Computed values

With PBEsol, we obtain for Sr3SiO5 (#205) an incompressibility of 95 GPa.
Calculations on Sn3LiNa2N3 (#157) with HSE06 yield a calculated direct gap Eg^dir of 2.41 eV.
With HSE06, we obtain for fluor-topaz (Al2SiO4F2) a calculated direct gap Eg^dir of 8.07 eV, a volumetric mass density of 3.55 g/cm³ and an energy relative to the most stable decomposition products of -28 meV per atom. As measured, it has a density of 3.54 g/cm³ (topaz, natural, some OH for F).
With the study of adsorption in HSE06 (starting from r2SCAN's structures), we obtain for HfMgO3 (10-14) (#148) (slab: large) a HSE06 adsorption energy of OH of 1.66 eV.
With r²SCAN, we obtain for MoTiHf (#156) a shear modulus μ of 41 GPa and a Young modulus of 113 GPa.
With the study of a defect (r2SCAN, against HSE06's band edges), we obtain for H_i in Cu3LaS3 (#148) an E_form (mid-gap Fermi level, growth conditions favoring the defect) of 1.86 eV.
Calculations on Cu3Pd12Sb4 (#220) with r²SCAN yield a formation energy per atom of -0.29 eV/atom.
With r²SCAN, we obtain for the (01-13) surface of HfTi2C2 (P-3m1) a work function of 3.51 eV.
With PBEsol, we obtain for Mg23Ba6 (111) (#225) a surface energy of 0.62 J/m².
Calculations on Ga2S3 (#36) with r²SCAN yield a volumetric mass density of 3.52 g/cm³, an energy relative to the most stable decomposition products of 10 meV per atom and an energy of cohesion of 3.69 eV/atom. As measured, Ga2S3 (Cc) has a density of 3.7 g/cm³ and a cohesive energy of 3.92 eV per atom (heats of formation).
With r²SCAN, we obtain for TiGa2O5 (#62) a formation energy per atom of -2.50 eV/atom.
Calculations on HfTh2C2Se2 (#142) with r²SCAN yield a volumetric mass density of 9.37 g/cm³, an energy relative to the most stable decomposition products of 138 meV per atom, an energy of cohesion of 6.78 eV/atom and a density of states at the Fermi level of 0.02 per eV per atom.